Calculated properties

According to TM, a (010)-oriented orthorhombic intermetallic Pt₅Sn surface (space group Cmmm) (t_film = 11.9 Å) (remark: doubtful: it includes the strain energy of another functional's geometry) has a surface formation energy of 2.3 J m⁻².
According to HSE06, the (010) face of orthorhombic yttrium iridium germanide (YIrGe) (space group Pnma) (t_film = 4.3 Å) (remark: doubtful: it includes the strain energy of another functional's geometry) has a surface formation energy of 1.5 J m⁻².
At the PBEsol level, a (112̄0)-oriented delafossite ScCuO₂ surface (space group R3̄m) (t_film = 9.6 Å) shows a surface formation energy of 1.1 J m⁻².
According to PBEsol, the (101̄0) face of rhombohedral iridium platinum telluride (IrPtTe₆) (space group R3̄) (t_film = 9.4 Å) has a surface formation energy of 0.7 J m⁻².